formula; system; theory; remark; E_a (from the adsorbed state) [eV]; ΔE‡ relative to separated reactants [eV]; reverse energy barrier from the product state before desorption [eV]; overall barrier E_b (biggest climb from any state to a downstream state, up to and including desorption) [eV]
α-cristobalite SiO2(101) with 4.9 single silanols per nm²; "reaction O-SiHCl2* + N2O → O-SiCl2(OH)* + N2 (oxidant's insertion; following O-H* + SiHCl3 → O-SiHCl2* + HCl; the grafted Si is bonded to one O of the surface), 1.63 nm² cell"; HSE06-D3(BJ)//r2SCAN+rVV10; not checked against measurements; 2.19; 1.92; 5.97; 2.19